DFT results

detailed balance with unit sticking on rev-vdW-DF2 predicts that ring fragment cyclo[CH₂CH₂CH₂CHCH] adsorbed on the Si-terminated TaSi₂(101̄2) facet (remark: this method missed its lab check on binding energies) has a log10 of the rate constant for desorption in s⁻¹ at 200 °C of 7.5, a log10 of the rate constant for desorption in s⁻¹ at 300 °C of 9.3 and a log10 of the rate constant for desorption in s⁻¹ at 400 °C of 10.6. optB88-vdW//rev-vdW-DF2 predicts that the reaction TiHCl3* + H* → TiCl3* + H2* on Al-terminated Al3Ti(110) (remark: the same calculation in rev-vdW-DF2 missed its lab check; the saddle is only one stage's, and another may be higher; DFT didn't follow the whole path) has a transition-state energy relative to the separately adsorbed reactants of 0.92 eV. r²SCAN ΔSCF on r²SCAN+rVV10 geometries predicts that a surface Ir atom (bonded to 9 Ir, and to N of the adsorbate; 1.1 Å below the adsorbate-free surface's top heavy atom) beside intact adsorbed trisilylamine on Ir(111), with a quarter layer of O in fcc hollows (2×2) (coverage 0.98 per nm²) (remark: its lab check passed, but had no case like this; at best metastable, as a reacted form is lower) has an Ir 4f7/2 core-level binding energy (CLBE, Fermi-level reference, aligned to one measured peak) of 60.33 eV, a binding energy offset of the iridium 4f7/2 photoemission peak from the substrate's own peak of -0.47 eV, an Ir 4f7/2 BE shift from the substrate line (initial-state part only) of -0.51 eV and a final-state contribution to the Ir 4f7/2 core-level shift relative to the substrate peak of 0.04 eV. HSE06 ΔSCF on r²SCAN+rVV10 geometries gives a P atom (in F4P; bonded to 4 F, and to O of the surface) of reacted PF5 (split into F4HOP (with OH from the slab, with no bond to the surface) and F (on Si)) on (101)-oriented α-cristobalite SiO₂ with a single-silanol surface concentration of 4.9 × 10¹⁴ cm⁻² (surface coverage 0.61 nm⁻²) (remark: not checked against measurements; other products may be lower) a P 2p3/2 binding energy shift relative to P bonded to 5 F in gas-phase PF₅ of -2.00 eV. RPBE on r²SCAN+rVV10 geometries predicts that one Cr atom on free-standing monolayer h-BN with a single B vacancy, at 6% biaxial tension (remark: not checked against measurements; leaving the opening costs more) has a through-plane migration barrier across the sheet from the landing site of 0.39 eV. r²SCAN+rVV10 on rescaled rev-vdW-DF2 geometries gives nitrogen interstitial in the subsurface region of RuAl(100) (Al-terminated) (4 N* per cell, areal density 5.6 nm⁻², weakest-binding one moved to its minimum-energy site 2.15–4.3 Å under the surface, other N* staying adsorbed) (remark: the same calculation in rev-vdW-DF2 missed its lab check on pure metals) an E − E(N on surface) of 1.12 eV. ωB97M-V without VV10//ωB97X-D3(BJ) gives gaseous IF2 (name: iodine difluoride) an electric dipole moment of 0.91 D. r2SCAN predicts that the N_O-Si_In associate in cubic In₂O₃ (charge +3, C1 symmetry, local vibrational mode: the 2nd highest of 6, shared by the defect's N and Si) (remark: its lab check passed, but had no case like this) has a harm. freq. of 781 cm^-1, a harmonic vibrational frequency with the defect's ¹⁴N replaced by ¹⁵N of 769 cm^-1 and a harmonic LVM frequency ω with ³⁰Si instead of ²⁸Si as the defect Si atom of 771 cm^-1.